(110) surface of NiF<sub>2</sub>, reaction Ni* + pyridine(g) → Ni(py)* (py = pyridine) at a top Ni atom (originally bonded to 5 F), 1.20 nm² supercell / ωB97M-V//r²SCAN+rVV10 (remark: not checked against measurements) / reaction energy of the ligand's uptake -1.91 eV
low-cristobalite SiO<sub>2</sub>(101) carrying 4.9 single (Q³) SiOH groups per 100 Å², reaction O-H* + ZrCp(NMe2)3 → O-Zr(NMe2)3* + CpH (first ligand exchange), cell area 1.63 nm² / r²SCAN+rVV10 / net charge on the reacting Zr atom from Hirshfeld population analysis of the transition state 0.96 e
Y<sub>2</sub>O<sub>3</sub> (No. 206), C-type structure, [100] shear on the (011) plane, all other stress components zero / RPBE (remark: the same calculation in r2SCAN missed its lab check; earlier instabilities weren't tested) / ideal shear strength (ISS) taken as the first peak in true stress 12.3 GPa
gaseous In(OMe)3, name: trimethoxoindium / G0W0@ωB97X-D3(BJ)//ωB97X-D3(BJ) (remark: not checked against measurements) / BE of occupied level 2 (levels counted from the highest, degeneracies grouped) 10.7 eV / BE of occupied level 3 (levels counted from the highest, degeneracies grouped) 11.6 eV / BE of occupied level 4 (levels counted from the highest, degeneracies grouped) 14.4 eV / BE of occupied level 5 (levels counted from the highest, degeneracies grouped) 14.7 eV / BE of occupied level 6 (levels counted from the highest, degeneracies grouped) 15.3 eV / BE of occupied level 7 (levels counted from the highest, degeneracies grouped) 15.4 eV